DFT results

compound & space group & system & functional & remark & result \\
\hline
hexagonal mercury sulfide (HgS) & P6$_{3}$/m, #176 & negative charge carriers (e⁻) & HSE06 + SOC & - & absolute Seebeck coefficient S(T = 600 K) at doping level N = 1e+18 cm⁻³ -327 uV/K; absolute Seebeck coefficient S(T = 600 K) at doping level N = 1e+19 cm⁻³ -150 uV/K; absolute Seebeck coefficient S(T = 600 K) at doping level N = 1e+20 cm⁻³ -48 uV/K \\
GeO & Pmn21 & holes & HSE06 + SOC & - & absolute Seebeck coefficient S(T = 600 K) at doping level N = 1e+18 cm⁻³ 557 uV/K; absolute Seebeck coefficient S(T = 600 K) at doping level N = 1e+19 cm⁻³ 361 uV/K; absolute Seebeck coefficient S(T = 600 K) at doping level N = 1e+20 cm⁻³ 176 uV/K; absolute Seebeck coefficient S(T = 600 K) at doping level N = 1e+21 cm⁻³ 55 uV/K \\
tetragonal Al$_{2}$MgSiN$_{4}$ & I$\bar{4}$2m, #121 & negative charge carriers (e⁻) & HSE06 + SOC & - & absolute Seebeck coefficient S(T = 600 K) at doping level N = 1e+18 cm⁻³ -462 uV/K; absolute Seebeck coefficient S(T = 600 K) at doping level N = 1e+19 cm⁻³ -267 uV/K; absolute Seebeck coefficient S(T = 600 K) at doping level N = 1e+20 cm⁻³ -102 uV/K \\
triclinic potassium dihydrogen phosphate (KH$_{2}$PO$_{4}$) & P$\bar{1}$, #2 & negative charge carriers (e⁻) & HSE06 + SOC & - & absolute Seebeck coefficient S(T = 600 K) at doping level N = 1e+18 cm⁻³ -499 uV/K; absolute Seebeck coefficient S(T = 600 K) at doping level N = 1e+19 cm⁻³ -303 uV/K; absolute Seebeck coefficient S(T = 600 K) at doping level N = 1e+20 cm⁻³ -128 uV/K \\
cubic BaPdSi (barium palladium silicide) & P2$_{1}$3, #198 & free holes & r²SCAN + SOC & The undoped crystal's own electrons and holes change the coefficient by 10 μV/K or more up to 10²¹ per cm³ at 300 K, up to 10²¹ at 600 K and up to 10²¹ at 900 K, and the second set's often at heavier doping and lower temperature too. Those values hang on the overlap, and on giving electrons and holes the same relaxation time. HSE06 gives these bands no gap & absolute Seebeck coefficient S(T = 600 K) at doping level N = 1e+18 cm⁻³ 16 uV/K; absolute Seebeck coefficient S(T = 600 K) at doping level N = 1e+19 cm⁻³ 16 uV/K; absolute Seebeck coefficient S(T = 600 K) at doping level N = 1e+20 cm⁻³ 17 uV/K; absolute Seebeck coefficient S(T = 600 K) at doping level N = 1e+21 cm⁻³ 19 uV/K \\
C4H10CuIN2 & C2/m & holes & r²SCAN + SOC & - & absolute Seebeck coefficient S(T = 600 K) at doping level N = 1e+18 cm⁻³ 720 uV/K; absolute Seebeck coefficient S(T = 600 K) at doping level N = 1e+19 cm⁻³ 522 uV/K; absolute Seebeck coefficient S(T = 600 K) at doping level N = 1e+20 cm⁻³ 323 uV/K; absolute Seebeck coefficient S(T = 600 K) at doping level N = 1e+21 cm⁻³ 117 uV/K \\
tetragonal tantalum tetratelluride (TaTe$_{4}$) & P4/mcc, #124 & negative charge carriers (e⁻) & r²SCAN + SOC & The undoped crystal's own electrons and holes change the coefficient by 10 μV/K or more up to 10²¹ per cm³ at 300 K, up to 10²¹ at 600 K and up to 10²¹ at 900 K, and the second set's often at heavier doping and lower temperature too. Those values hang on the overlap, and on giving electrons and holes the same relaxation time. r2SCAN can close a real gap. HSE06 gives these bands no gap & absolute Seebeck coefficient S(T = 600 K) at doping level N = 1e+18 cm⁻³ -11 uV/K; absolute Seebeck coefficient S(T = 600 K) at doping level N = 1e+19 cm⁻³ -11 uV/K; absolute Seebeck coefficient S(T = 600 K) at doping level N = 1e+20 cm⁻³ -11 uV/K; absolute Seebeck coefficient S(T = 600 K) at doping level N = 1e+21 cm⁻³ -6 uV/K \\
barium hexafluorostannate & R$\bar{3}$, rhombohedral & conduction electrons & r²SCAN + SOC & - & absolute Seebeck coefficient S(T = 600 K) at doping level N = 1e+18 cm⁻³ -528 uV/K; absolute Seebeck coefficient S(T = 600 K) at doping level N = 1e+19 cm⁻³ -331 uV/K; absolute Seebeck coefficient S(T = 600 K) at doping level N = 1e+20 cm⁻³ -150 uV/K; absolute Seebeck coefficient S(T = 600 K) at doping level N = 1e+21 cm⁻³ -41 uV/K \\
orthorhombic YPdAs (yttrium palladium arsenide) & Pnma, #62 & free holes & HSE06 + SOC & - & absolute Seebeck coefficient S(T = 600 K) at doping level N = 1e+18 cm⁻³ -3 uV/K; absolute Seebeck coefficient S(T = 600 K) at doping level N = 1e+19 cm⁻³ 21 uV/K; absolute Seebeck coefficient S(T = 600 K) at doping level N = 1e+20 cm⁻³ 67 uV/K \\
orthorhombic BaSrTa$_{2}$O$_{7}$ (barium strontium tantalum oxide) & Immm, #71 & negative charge carriers (e⁻) & HSE06 + SOC & - & absolute Seebeck coefficient S(T = 600 K) at doping level N = 1e+18 cm⁻³ -559 uV/K; absolute Seebeck coefficient S(T = 600 K) at doping level N = 1e+19 cm⁻³ -361 uV/K; absolute Seebeck coefficient S(T = 600 K) at doping level N = 1e+20 cm⁻³ -174 uV/K; absolute Seebeck coefficient S(T = 600 K) at doping level N = 1e+21 cm⁻³ -40 uV/K \\
NaZn4As3 & R-3m & electrons & HSE06 + SOC & - & absolute Seebeck coefficient S(T = 600 K) at doping level N = 1e+18 cm⁻³ -604 uV/K; absolute Seebeck coefficient S(T = 600 K) at doping level N = 1e+19 cm⁻³ -412 uV/K; absolute Seebeck coefficient S(T = 600 K) at doping level N = 1e+20 cm⁻³ -220 uV/K; absolute Seebeck coefficient S(T = 600 K) at doping level N = 1e+21 cm⁻³ -60 uV/K \\
monoclinic Rb$_{2}$GeS$_{3}$ & C2/m, #12 & free holes & r²SCAN + SOC & - & absolute Seebeck coefficient S(T = 600 K) at doping level N = 1e+18 cm⁻³ 762 uV/K; absolute Seebeck coefficient S(T = 600 K) at doping level N = 1e+19 cm⁻³ 564 uV/K; absolute Seebeck coefficient S(T = 600 K) at doping level N = 1e+20 cm⁻³ 367 uV/K; absolute Seebeck coefficient S(T = 600 K) at doping level N = 1e+21 cm⁻³ 182 uV/K \\
GaAl2N3 & Cc & holes & HSE06 + SOC & - & absolute Seebeck coefficient S(T = 600 K) at doping level N = 1e+18 cm⁻³ 780 uV/K; absolute Seebeck coefficient S(T = 600 K) at doping level N = 1e+19 cm⁻³ 582 uV/K; absolute Seebeck coefficient S(T = 600 K) at doping level N = 1e+20 cm⁻³ 384 uV/K; absolute Seebeck coefficient S(T = 600 K) at doping level N = 1e+21 cm⁻³ 192 uV/K \\
Ca2ZnO3 & Cmc21 & holes & HSE06 + SOC & - & absolute Seebeck coefficient S(T = 600 K) at doping level N = 1e+18 cm⁻³ 809 uV/K; absolute Seebeck coefficient S(T = 600 K) at doping level N = 1e+19 cm⁻³ 611 uV/K; absolute Seebeck coefficient S(T = 600 K) at doping level N = 1e+20 cm⁻³ 412 uV/K; absolute Seebeck coefficient S(T = 600 K) at doping level N = 1e+21 cm⁻³ 210 uV/K \\
Cu2HgGeSe2S2 & C2 & electrons & HSE06 + SOC & - & absolute Seebeck coefficient S(T = 600 K) at doping level N = 1e+18 cm⁻³ -306 uV/K; absolute Seebeck coefficient S(T = 600 K) at doping level N = 1e+19 cm⁻³ -135 uV/K; absolute Seebeck coefficient S(T = 600 K) at doping level N = 1e+20 cm⁻³ -68 uV/K \\
trigonal BaAg$_{2}$S$_{2}$ (barium silver sulfide) & P$\bar{3}$m1, #164 & free holes & r²SCAN + SOC & - & absolute Seebeck coefficient S(T = 600 K) at doping level N = 1e+18 cm⁻³ 700 uV/K; absolute Seebeck coefficient S(T = 600 K) at doping level N = 1e+19 cm⁻³ 502 uV/K; absolute Seebeck coefficient S(T = 600 K) at doping level N = 1e+20 cm⁻³ 312 uV/K; absolute Seebeck coefficient S(T = 600 K) at doping level N = 1e+21 cm⁻³ 157 uV/K \\